r²SCAN+rVV10 run on Cs2RbBAs2 [C2/c, No. 15] finished: mean Bader charge (Cs) = 0.72 e, mean Bader charge (Rb) = 0.78 e, mean Bader charge (B) = -0.28 e, mean Bader charge (As) = -0.98 e
r²SCAN+U run on Ca8Mn5Ti3O23 [Pmm2, No. 25] finished: mean Bader charge (Ca) = 1.62 e, mean Bader charge (Mn) = 1.95 e, mean Bader charge (Ti) = 2.32 e, mean Bader charge (O) = -1.29 e
r2SCAN run on HfGaAl [Cmmm, No. 65] finished: mean Bader charge (Hf) = 0.95 e, mean Bader charge (Ga) = -0.86 e, mean Bader charge (Al) = -0.09 e
r2SCAN run on Ba8ZnSn2 [C2/m, No. 12] finished: mean Bader charge (Ba) = 0.82 e, mean Bader charge (Zn) = -2.08 e, mean Bader charge (Sn) = -2.24 e
r2SCAN run on HfAs2O7 [C2/c, No. 15] finished: mean Bader charge (Hf) = 2.84 e, mean Bader charge (As) = 2.92 e, mean Bader charge (O) = -1.24 e
r2SCAN run on La11Fe4Ge6 [C2/m, No. 12] finished: mean Bader charge (La) = 1.20 e, mean Bader charge (Fe) = -0.64 e, mean Bader charge (Ge) = -1.78 e
r2SCAN run on GaTi2V2Se8 [Imm2, No. 44] finished: mean Bader charge (Ga) = 1.08 e, mean Bader charge (Ti) = 1.69 e, mean Bader charge (V) = 1.35 e, mean Bader charge (Se) = -0.89 e
r²SCAN+rVV10 run on Sr5Sb2OS [P4/mmm, No. 123] finished: mean Bader charge (Sr) = 1.44 e, mean Bader charge (Sb) = -2.04 e, mean Bader charge (O) = -1.54 e, mean Bader charge (S) = -1.58 e
r2SCAN run on SrPdP2 [Cmcm, No. 63] finished: mean Bader charge (Sr) = 1.43 e, mean Bader charge (Pd) = -0.29 e, mean Bader charge (P) = -0.57 e
r²SCAN+U run on CuNiP2O7 [P-1, No. 2] finished: mean Bader charge (Cu) = 1.34 e, mean Bader charge (Ni) = 1.46 e, mean Bader charge (P) = 3.89 e, mean Bader charge (O) = -1.51 e
r2SCAN run on Sc8Al [I4/mmm, No. 139] finished: mean Bader charge (Al) = -2.43 e
r²SCAN+U+rVV10 run on FeClF6 [P21] finished: mean Bader charge (Fe) = 2.16 e, mean Bader charge (Cl) = 1.36 e, mean Bader charge (F) = -0.59 e
r2SCAN run on CaNiRhGa2 [I-4m2, No. 119] finished: mean Bader charge (Ca) = 1.42 e, mean Bader charge (Ni) = -0.35 e, mean Bader charge (Rh) = -0.86 e, mean Bader charge (Ga) = -0.10 e
r2SCAN run on LaFe9Al4 [I4/mcm, No. 140] finished: mean Bader charge (La) = 1.52 e, mean Bader charge (Fe) = -0.68 e, mean Bader charge (Al) = 1.15 e
r²SCAN+rVV10 run on SrBi2S4 [Pnma, No. 62] finished: mean Bader charge (Sr) = 1.55 e, mean Bader charge (Bi) = 1.40 e, mean Bader charge (S) = -1.09 e
r²SCAN+rVV10 run on Pb2CdBr6 [P-3, No. 147] finished: mean Bader charge (Pb) = 1.21 e, mean Bader charge (Cd) = 1.09 e, mean Bader charge (Br) = -0.58 e
r2SCAN run on SrMgAlSn2 [I-4m2, No. 119] finished: mean Bader charge (Sr) = 1.40 e, mean Bader charge (Mg) = 1.53 e, mean Bader charge (Al) = 0.48 e, mean Bader charge (Sn) = -1.70 e
r2SCAN run on ZrTiCS [P-3m1, No. 164] finished: mean Bader charge (Zr) = 1.81 e, mean Bader charge (Ti) = 1.65 e, mean Bader charge (C) = -2.11 e, mean Bader charge (S) = -1.35 e
r2SCAN run on VMo [Imma] finished: mean Bader charge (V) = 0.59 e, mean Bader charge (Mo) = -0.59 e
r2SCAN run on Ba2MgIn3Al4 [P-4m2, No. 115] finished: mean Bader charge (Ba) = 1.19 e, mean Bader charge (Mg) = 1.36 e, mean Bader charge (In) = -1.08 e, mean Bader charge (Al) = -0.12 e
r²SCAN+U run on CuMg4O5 [I4/mmm, No. 139] finished: mean Bader charge (Cu) = 1.16 e, mean Bader charge (Mg) = 1.75 e, mean Bader charge (O) = -1.63 e
r2SCAN run on Nb2V3Mo6 [C2/m, No. 12] finished: mean Bader charge (Nb) = 0.20 e, mean Bader charge (V) = 0.56 e, mean Bader charge (Mo) = -0.35 e
r2SCAN run on ScPt7Ge2 [I4/mmm] finished: mean Bader charge (Sc) = 1.74 e, mean Bader charge (Pt) = -0.49 e, mean Bader charge (Ge) = 0.84 e
r2SCAN run on Cu12Au3Ga [P4/mmm, No. 123] finished: mean Bader charge (Cu) = 0.13 e, mean Bader charge (Au) = -0.59 e, mean Bader charge (Ga) = 0.26 e